We ran rev-vdW-DF2 on the band of the bend of OH bonded to Hf and Si (one mode per cell) at the reacting site after the step O-HfCl3* + H2O → O-HfCl2(OH)* + HCl (earlier: HfCl4 binds at O-H and loses Cl as HCl) on OH-terminated α-cristobalite SiO2(101) with 4.9 single Si-OH groups per nm² (1.6 nm² per periodic cell) (remark: such values missed their lab check in r2SCAN+rVV10; the product may have lower forms) and found that its harmonic wavenumber is 1020 1/cm. We ran DFT (PBEsol) on the band of the Si-H stretch of SiH bonded to Ge and two Si (one mode per cell) at the reacting site after the step Si2H6(g) → Si2H5* + H* (at the two atoms of one dimer (bare Si and bare Ge)) on clean (2 × 1) Si(001) surface (2.4 nm² per periodic cell) (remark: the product may have lower forms) and found that its harmonic wavenumber is 2089 1/cm.